In the lab, SrTi(PO4)2 (C2/c) shows a density of 3.492 g/cm³ (single crystal, 298 K, X-ray density, single-crystal X-ray diffraction). Calculations on SrTi(PO4)2 (C2/c) with r²SCAN+rVV10 yield a density of 3.53 g cm⁻³, an E_compound − E_competing phases of -11 meV atom⁻¹ and an atomization energy per atom of 6.06 eV per atom.

Calculations on orthorhombic DyWB4 (Pbam, no. 55) with r²SCAN+rVV10 yield an enthalpy of formation of -0.7 eV per atom.

Calculations on orthorhombic Gd2FeSbO7 (Imma, no. 74) with r²SCAN+U yield a modulus of rigidity (G) of 98 GPa and an elastic modulus (E) of 250 GPa.

With r²SCAN+U, we obtain for the (120) surface of ZnNi9O10 (P-1) a H2O adsorption energy (ΔE_ads) at a cationic metal or metalloid center of -0.63 eV, a CO adsorption energy (ΔE_ads) at a cationic metal or metalloid center of -0.51 eV and an E_ads(CO) − E_ads(H2O) on a metal or metalloid ion of 0.12 eV.

Calculations on monoclinic Sc2WC2 (C2/c, no. 15) with PBEsol yield a modulus of rigidity (G) of 111 GPa and an elastic modulus (E) of 271 GPa.

With HSE06, we obtain for monoclinic Ca4YO(BO3)3 (yttrium calcium oxyborate) (Cm, no. 8) an enthalpy of formation of -3.1 eV per atom.

With r²SCAN+rVV10, we obtain for monoclinic BaLaTe4 (C2/m, no. 12) a magnetic moment per atom of 0.0 Bohr magnetons per atom.

Calculations on orthorhombic Zr4InN2 (Cmcm, no. 63) with the RPA on the volume (on r²SCAN's orbitals) yield a volume in the random-phase approximation of 16.35 Å³ per atom.

With r²SCAN, we obtain for the orthorhombic La3Rh4Ge4 (107) surface (Immm, no. 71) a work function φ of 3.7 eV.

With r²SCAN, we obtain for monoclinic Ba6Sc2Al4O15 (Cc, no. 9) an average volume per atom of 15 Å³ per atom.

Calculations on trigonal Pr3P2Se (P-3m1, no. 164) with r²SCAN yield a modulus of rigidity (G) of 50 GPa and an elastic modulus (E) of 124 GPa.

With r²SCAN, we obtain for the monoclinic Nb2P4O15 (111) surface (P2_1, no. 4) a surface energy of 0.8 J/m².